A Cd substitutional on Ga in beta-gallium(II) selenide (substitution level 1/16) was studied in r2SCAN+D3(BJ) (remark: doubtful: the moment doesn't fit the electron count, so bands are partly filled on this k-mesh), where its net spin moment of the cell equals 0.557 μB and its largest spin moment on one atom equals 0.041 μB.

The (001) surface of Sc2AlN3 in Immm (9.2 Å film) was studied in DFT-PBE, where its computed band gap equals 0.92 eV.

NbMo₂ in Fmmm was studied in DFT-PBEsol, where its density of states within about 0.4 eV of the Fermi level equals 0.577 states/eV per atom.

Within optB86b-vdW, Al₅BN₆ in R3 is found to have a computed widest gap near the Fermi level of 4.444 eV and a computed gap between filled and empty levels of 4.444 eV.

Within MS2, a neutral Se-on-S antisite (site 1 of 3) in Mg2SSe in Cm (36-atom cell, from the pure elements) (remark: doubtful: it includes the strain energy of another functional's geometry) is found to have a formation energy of 0.42 eV.

Within PBEsol+D3(BJ), a (0001)-oriented surface of indium (In) in P6₃/mmc (13.8 Å thick film) is found to have a surface energy of 0.80 J/m2. When In (I4/mmm) is measured, the mean surface energy is 0.6 J/m².

A (11-20)-oriented surface of InGaPAs in R3m (8.3 Å thick film) was studied in HSE06@PBE, where its computed band gap equals 1.79 eV.

Ta₃NbN₄ in Cmm2 was studied in DFT-PBEsol, where its computed gap between filled and empty levels equals 0.000 eV.